DFT results

1. AgY2Ge in Amm2: LDA (remark: doubtful: it includes the strain energy of another functional's geometry) ΔE_f -0.63 eV per atom
2. Sn2TaSe4Te2 in C2/m: optB86b-vdW density of states within about 0.2 eV of the Fermi energy 0.505 states/eV per atom
3. Al3P2Sb in I-4m2: PBEsol on HSE06 bands+SOC (remark: doubtful) hole mobility perpendicular to the c axis at 300 K 657.0 cm²/(V s), hole mobility along the c axis at 300 K 278.0 cm²/(V s), average μ_h in the strain plane at 300 K 657.0 cm²/(V s), out-of-plane hole mobility at 300 K (normal to the strain plane) 278.0 cm²/(V s)
4. beryllium telluride (BeTe) in F-43m, [110]–[001] shear strain: +1.5%: GFN1-xTB (tight binding) total energy per atom referenced to zero strain 1.118 meV/atom, shear stress component 1.123 GPa
5. HgO in P3221, +1.5% biaxial strain in the (11-20) plane: rVV10 total energy per atom referenced to zero strain 1.512 meV/atom, average in-plane stress (σ_xx + σ_yy)/2 (tensile > 0) 0.976 GPa
6. NiCoSi2 in Pmc21: PBEsol+DMFT calculated energy band gap 0.00 eV
7. Rh2Ir2YCa in Imm2: r²SCAN volume per atom 17.7 Å³ per atom
8. half-Heusler LuNiSb in F-43m, at 8 GPa: PBEsol+DMFT calculated energy band gap 0.00 eV
9. Al3TaTi2 in P-3m1: PET-OMAD-S (machine-learned potential) ΔE_f -0.25 eV per atom
10. Sr5Se4Te in Immm, +3.6% uniaxial strain along [001]: BEEF-vdW calculated energy band gap 2.09 eV
11. Nb5Zr in Cmmm: r²SCAN lattice parameter a 4.707 angstrom, b-axis length 10.10 angstrom, unit-cell parameter c 4.730 angstrom, theoretical density 8.205 g/cm3, average nearest-neighbor distance 2.853 angstrom
12. PdKRbBr4 in Pmmm: rSCAN (remark: doubtful) m_h* (harmonic average over directions) 3.271 m0
13. InPS3 in C2/m: PET-OMAD-S+D3(BJ) (machine-learned potential) volume per atom 19.7 Å³ per atom
14. Sn2ZnC3N6 in C2/m, under 16 GPa: HSE06 lowest ω_opt(Γ) (< 0 if imaginary) -213.2 1/cm
15. zinc metagermanate (ZnGeO3) in P-1: HSE06 volume per atom 14.0 Å³ per atom
16. CuAgLa2 in Amm2: HSE06 density of states within about 0.2 eV of the Fermi energy 0.689 states/eV per atom, mean Fermi speed 3.052 10⁵ m/s, Voigt–Reuss–Hill shear modulus 12.50 GPa, aggregate Young's modulus Y (VRH) 34.43 GPa, ν (Hill average) 0.377, longitudinal wave velocity of the polycrystalline aggregate 3.059 km/s